Calculated properties

With a learned potential, we obtain for amorphous Ge$_{0.18}$As$_{0.27}$Te$_{0.55}$ a density of 5.196 g/cm³, a number density of 30.24 atoms/nm³ and a mean coordination of 2.717. Calculations on amorphous Ga$_{0.49}$Sn$_{0.27}$In$_{0.17}$Zn$_{0.07}$O$_{1.6}$ with r2SCAN+rVV10 (remark: a learned potential made the glass) yield a density of 6.015 g/cm³, a Young's modulus of 123 GPa, a mean coordination of the cations of 5.18, a mean bond length of 2.007 Å and a formation energy of -1.87 eV/atom. With r2SCAN+rVV10, we obtain for amorphous SiCaO$_x$N$_y$ (Si:Ca = 77:23, O:N = 82:18) (remark: a learned potential made the glass) a density of 2.638 g/cm³, a Young's modulus of 87.1 GPa, a mean coordination of the cations of 4.42, a mean bond length of 1.888 Å and a formation energy of -2.69 eV/atom. Calculations on amorphous Hf57Lu38Al5 oxide with r2SCAN+rVV10 (remark: a learned potential made the glass) yield a density of 9.069 g/cm³, a Young's modulus of 130 GPa, a mean coordination of the cations of 6.05, a mean bond length of 2.136 Å and a formation energy of -3.72 eV/atom. With r2SCAN+rVV10, we obtain for amorphous Zn80Ga14Sn6 oxide (remark: a learned potential made the glass) a density of 5.594 g/cm³, a Young's modulus of 97.4 GPa, a mean coordination of the cations of 4.28, a mean bond length of 1.973 Å and a formation energy of -1.64 eV/atom. Calculations on amorphous Si87Ca13 oxynitride with 74% N with r2SCAN+rVV10 (remark: a learned potential made the glass) yield a density of 2.914 g/cm³, a Young's modulus of 187 GPa, a mean coordination of the cations of 4.27, a mean bond length of 1.861 Å and a formation energy of -1.59 eV/atom. With r2SCAN+rVV10, we obtain for amorphous Ge$_{0.1}$Te$_{0.9}$O$_2$ (remark: a learned potential made the glass) a density of 5.546 g/cm³, a Young's modulus of 47.4 GPa, a mean coordination of the cations of 4.16, a mean bond length of 1.948 Å and a formation energy of -1.14 eV/atom. With r2SCAN+rVV10, we obtain for amorphous Ti$_{0.69}$Hf$_{0.23}$Ta$_{0.08}$O$_{2.04}$ (remark: a learned potential made the glass) a density of 5.649 g/cm³, a Young's modulus of 111 GPa, a mean coordination of the cations of 5.80, a mean bond length of 1.988 Å and a formation energy of -3.35 eV/atom. With r2SCAN+rVV10, we obtain for amorphous Nb$_{0.48}$La$_{0.45}$Si$_{0.07}$O$_{2.015}$ (remark: a learned potential made the glass) a density of 5.306 g/cm³, a Young's modulus of 81.2 GPa, a mean coordination of the cations of 6.38, a mean bond length of 2.242 Å and a formation energy of -3.31 eV/atom. Calculations on amorphous Ge$_{0.08}$Sb$_{0.4}$Se$_{0.52}$ with r2SCAN+rVV10 (remark: a learned potential made the glass) yield a density of 5.182 g/cm³, a Young's modulus of 21.0 GPa, a mean coordination of 2.66, a mean bond length of 2.634 Å and a formation energy of -0.138 eV/atom. With r2SCAN+rVV10, we obtain for amorphous Hf51Ti33Y16 oxide (remark: a learned potential made the glass) a density of 7.134 g/cm³, a Young's modulus of 141 GPa, a mean coordination of the cations of 6.30, a mean bond length of 2.102 Å and a formation energy of -3.62 eV/atom. With r2SCAN, we obtain for Fe$_{0.79}$P$_{0.21}$ glass (remark: a learned potential made the glass) a density of 7.109 g/cm³, a mean coordination of 12.2, a mean bond length of 2.566 Å and a formation energy of -0.113 eV/atom.